DFT results

low-k organosilicate glass (SiCOH) with a 1:1 CH3:Si ratio (Si₂₂C₂₂O₃₃H₆₆ supercell), one H2 molecule, at rest in the deepest energy well of a single cell, centered 2.37 Å from the closest atom of the undisturbed matrix, with a closest H–H contact of 2.50 Å; r2SCAN+rVV10 (remark: the glass is a bond-switching model); guest harm. vib. freq. (highest, glass fixed): 4370 cm-1; 2nd highest harmonic eigenfrequency of the guest with the glass immobilised: 270 cm-1; 3rd highest harmonic eigenfrequency of the guest with the glass immobilised: 240 cm-1; 4th highest harmonic frequency of the guest (host atoms fixed): 190 cm-1; 5th highest harmonic frequency of the guest (host atoms fixed): 140 cm-1
amorphous Si3N4 with 4.3 NH2 and 4.3 NH per nm², full inhibitor layer of benzaldehyde (bound by benzaldehyde + H* → C7H7O*), 1.16 nm² cell, 4.3 molecules per nm²; optB88-vdW//r2SCAN+rVV10 (remark: r2SCAN+rVV10 missed its lab check on layers' densities and losses; one patch of a glass that a learned potential made; the slab has a lower form; this layer may not form); mean ΔE_rxn per molecule: -0.91 eV; reaction energy of re-inserting the least stable molecule into the layer: -0.86 eV